First-principles data

Task: estimate the r²SCAN + spin-orbit coupling result for C<sub>17</sub>H<sub>16</sub>N<sub>2</sub> [P-1].
Answer: valence-band spin-splitting energy 0.00 meV, valence-band spin-splitting coefficient α 0.00 eV Å, spin-orbit-induced spin splitting in the conduction band 0.00 meV and SOC-induced spin-splitting parameter α (conduction band) 0.00 eV Å

Q: What does r²SCAN + spin-orbit coupling give for C<sub>18</sub>H<sub>18</sub>O<sub>4</sub> [P-1]?
A: The valence-band spin-splitting energy is 0.00 meV, the valence-band spin-splitting coefficient α is 0.00 eV Å, the spin-orbit-induced spin splitting in the conduction band is 0.00 meV and the SOC-induced spin-splitting parameter α (conduction band) is 0.00 eV Å.

Task: estimate the r²SCAN + spin-orbit coupling result for BaAu2Te2 [Pnma].
Answer: valence-band spin-splitting energy 0.00 meV, valence-band spin-splitting coefficient α 0.00 eV Å, spin-orbit-induced spin splitting in the conduction band 0.00 meV and SOC-induced spin-splitting parameter α (conduction band) 0.00 eV Å

Q: What does r²SCAN + spin-orbit coupling give for C<sub>13</sub>H<sub>22</sub>O [P2<sub>1</sub>]?
A: The valence-band spin-splitting energy is 0.00 meV and the spin-orbit-induced spin splitting in the conduction band is 0.00 meV.

Task: estimate the r²SCAN + spin-orbit coupling result for monoclinic InSrBr₂Cl [P2₁/m, No. 11].
Answer: valence-band spin-splitting energy 0.00 meV, valence-band spin-splitting coefficient α 0.00 eV Å, spin-orbit-induced spin splitting in the conduction band 0.00 meV and SOC-induced spin-splitting parameter α (conduction band) 0.00 eV Å

Task: estimate the r²SCAN + spin-orbit coupling result for C<sub>22</sub>H<sub>25</sub>NO<sub>5</sub>S [P1].
Answer: valence-band spin-splitting energy 0.00 meV and spin-orbit-induced spin splitting in the conduction band 0.00 meV

Q: What does r²SCAN + spin-orbit coupling give for NaH<sub>4</sub>I [Immm]?
A: The valence-band spin-splitting energy is 0.00 meV, the valence-band spin-splitting coefficient α is 0.00 eV Å, the spin-orbit-induced spin splitting in the conduction band is 0.00 meV and the SOC-induced spin-splitting parameter α (conduction band) is 0.00 eV Å.

Task: estimate the r²SCAN + spin-orbit coupling result for RhPSe [Pbca].
Answer: valence-band spin-splitting energy 0.00 meV, valence-band spin-splitting coefficient α 0.00 eV Å, spin-orbit-induced spin splitting in the conduction band 0.00 meV and SOC-induced spin-splitting parameter α (conduction band) 0.00 eV Å

Task: estimate the r²SCAN + spin-orbit coupling result for Sn<sub>2</sub>RbBr<sub>5</sub> [I4/mcm].
Answer: valence-band spin-splitting energy 0.00 meV, valence-band spin-splitting coefficient α 0.00 eV Å, spin-orbit-induced spin splitting in the conduction band 0.00 meV and SOC-induced spin-splitting parameter α (conduction band) 0.00 eV Å

Task: estimate the r²SCAN + spin-orbit coupling result for Sr<sub>2</sub>Cs<sub>2</sub>SbP [P4mm].
Answer: valence-band spin-splitting energy 0.00 meV and spin-orbit-induced spin splitting in the conduction band 0.00 meV

Q: What does r²SCAN + spin-orbit coupling give for NaOH·4H<sub>2</sub>O [C2]?
A: The valence-band spin-splitting energy is 0.00 meV and the spin-orbit-induced spin splitting in the conduction band is 0.00 meV.

Q: What does r²SCAN + spin-orbit coupling give for C<sub>10</sub>H<sub>11</sub>N<sub>3</sub>O [Cc]?
A: The valence-band spin-splitting energy is 0.00 meV and the spin-orbit-induced spin splitting in the conduction band is 0.00 meV.

Task: estimate the r²SCAN + spin-orbit coupling result for ScZnCsS<sub>3</sub> [Cmcm].
Answer: valence-band spin-splitting energy 0.00 meV, valence-band spin-splitting coefficient α 0.00 eV Å, spin-orbit-induced spin splitting in the conduction band 0.00 meV and SOC-induced spin-splitting parameter α (conduction band) 0.00 eV Å

Task: estimate the r²SCAN + spin-orbit coupling result for Fr2KBr3 [P-3m1].
Answer: valence-band spin-splitting energy 0.00 meV, valence-band spin-splitting coefficient α 0.00 eV Å, spin-orbit-induced spin splitting in the conduction band 0.00 meV and SOC-induced spin-splitting parameter α (conduction band) 0.00 eV Å

Q: What does r²SCAN + spin-orbit coupling give for AgRb<sub>2</sub>F<sub>3</sub> [C2/c]?
A: The valence-band spin-splitting energy is 0.00 meV, the valence-band spin-splitting coefficient α is 0.00 eV Å, the spin-orbit-induced spin splitting in the conduction band is 0.00 meV and the SOC-induced spin-splitting parameter α (conduction band) is 0.00 eV Å.

Q: What does r²SCAN + spin-orbit coupling give for HgK<sub>4</sub>P<sub>2</sub> [R-3m]?
A: The valence-band spin-splitting energy is 0.00 meV, the valence-band spin-splitting coefficient α is 0.00 eV Å, the spin-orbit-induced spin splitting in the conduction band is 0.00 meV and the SOC-induced spin-splitting parameter α (conduction band) is 0.00 eV Å.